DD-PBE0 on r2SCAN geometries predicts that an extra Ir atom in amorphous Na2Si2O5 (charge +2, mean over cells) (remark: not checked against measurements; a learned potential made the glass; an electronic state is unsure; a lower path may be missing) has a barrier for 10 Å migration out of its deepest site of 3.39 eV.